ordered BiSbSe1.5Te1.5 (R3m), ε_biax = -1% in the (0001) plane / PBE+D4 (remark: doubtful: the gap is so narrow that the bands may be inverted) / electron effective mass m* 0.16 m_e
Zn2Fe2Ir2O9 (P-3c1) / PBE+U / lattice parameter a 5.207 angstrom / c-axis length 13.85 angstrom